DFT results

Zr3SiP (Cmcm) by hybrid DFT (HSE06) → elastic Debye temperature 383.4 K